Q: What does HSE06 give for monoclinic CdHg2SeTe3Zn [Cm] (remark: doubtful: it includes the strain energy of another functional's geometry)?
A: The ΔH_mix relative to CdHg3SeTe3 (R3m) and CdZn3SeTe3 (R3m) is 2.667 meV atom⁻¹.